O vacancy near the SiO2/4H-SiC(1-100) interface, 5.5 Å into the amorphous SiO2 from interface 1, at a site bonded to 2 Si; r2SCAN meta-GGA (remark: one site in one model; a metastable level in HSE06; the same calculation in HSE06 missed its lab check); E(+2/+1) − EV in terms of the 4H-SiC valence band edge: 0.32 eV